[DFT (PBEsol)] Rh6Al2B (Fm-3m), (111) surface, 13.5 Å film: D(E) averaged from about 0.2 eV below to about 0.2 eV above E_F = 0.730 states/eV per atom
[rev-vdW-DF2] Ga2IrSr2 (No. 12), neutral missing Ga atom (VGa) (9-fold site), 30-atom supercell: D(E) averaged from about 0.4 eV below to about 0.4 eV above E_F = 0.670 states/eV per atom
[vdW-DF2] PdMn2Sc3Ge3 (No. 38), (0 1 0)-oriented surface, 22.5 Å thick (remark: not the ground state; doubtful: it includes the strain energy of another functional's geometry): surface energy σ = 1.4 J m⁻²
[MS-B86bl] MoZr2Si2 (No. 127), C on the Si site (CSi), 1 in every 12 substituted (remark: doubtful: it includes the strain energy of another functional's geometry): substitutional energy = 2.0 eV